First-principles data

| Compound | Symmetry | System | Theory | E_strain [meV per atom] | Axial stress under uniaxial loading (tensile positive) [GPa] |
|---|---|---|---|---|---|
| orthorhombic Nb2O5 (niobium pentoxide) | Cmmm | ε_[001] = -1%, uniaxial | PET-OMAD-S (machine-learned potential) | 2.724 | -6.386 |